Computed values

- amorphous HfO2 layer between (001)-oriented TiN electrodes, Ti on Hf's site (2.1 Å into the amorphous HfO2 from the electrode's outer plane; nearest its centre are Ti at 0.0 Å, O at 1.9 Å and N at 2.0 Å) in a stack: PBEsol on r2SCAN geometries (remark: atoms' shifts narrowly missed their lab check; one small model of the interface; the stack has a lower, rebuilt form) change in Ti 2p binding energy on introducing the defect (initial-state model, 2-atom average at 3.0 Å from the defect centre) 0.03 eV, initial-state Ti 2p binding energy shift due to the defect, for a single atom 3.3 Å from the defect centre 0.01 eV, change in Hf 4f binding energy on introducing the defect (initial-state model, 2-atom average at 3.3 Å from the defect centre) -0.07 eV, initial-state N 1s binding energy shift due to the defect, for a single atom 3.5 Å from the defect centre -0.02 eV, initial-state N 1s binding energy shift due to the defect, for a single atom 3.6 Å from the defect centre -0.03 eV, initial-state Hf 4f binding energy shift due to the defect, for a single atom 3.6 Å from the defect centre -0.13 eV